Calculated properties

Within ωB97X-D3(BJ), the gas-phase protolysis RhH2F4 + H2 → RhH3F3 + HF is found to have an interatomic distance of the second reactant's H–H bond involved in the reaction of 0.76 angstrom and a Mayer bond order for the H-H bond of the second reactant that undergoes reaction of 1.00.